Simulation summary

crystal & system & functional & remark & result \\
\hline
thermal Ru ALD on Ru(10-15) using Ru(C6H6)(chd) followed by H2 & doses: 10 Pa for 2 s then 100 Pa for 10 s, with 5 s purges, chd: 1,3-cyclohexadiene & a mean-field microkinetic model on rev-vdW-DF2 (worse than guessing on published processes) & this model missed its lab check; every site acts as a step edge in the model; the precursor already loosens a ligand as it lands; the model has no sink for the precursor's carbon, so any that stays limits growth; self-limited growth, with solid C favoured & net number of Ru atoms deposited per unit area per cycle at 300 °C 0.26 atoms/nm²; net number of Ru atoms deposited per unit area per cycle at 400 °C 3.1 atoms/nm² \\
thermal ALD of RuSi on Ru/Si-terminated CsCl-type RuSi(110) from Ru(dmbd)(CO)3, then SiH2I2 & doses: 10 Pa for 2 s then 100 Pa for 10 s, with 5 s purges, dmbd: 2,3-dimethylbutadiene & a mean-field microkinetic model on optB88-vdW//rev-vdW-DF2 (worse than guessing on published processes) & this model missed its lab check; growth from the precursor alone may be false; the model has no sink for the precursor's carbon, so any that stays limits growth; some by-products' volatility is assumed; no growth of RuSi, with solid SiC favoured; that may be false, as this functional puts deposition too far uphill & net number of Ru atoms deposited per unit area per cycle at 100 °C 0.00 atoms/nm²; net number of Si atoms deposited per unit area per cycle at 100 °C 0.00 atoms/nm² \\